First-principles data

Compound; Symmetry; Case; Theory; Computed min. direct gap [eV]
rhombohedral strontium calcium platinum oxide SrCaPt3O8; R3m, no. 160; ε_[11-20] = -2.4%, uniaxial; HSE06@PBE; 2.690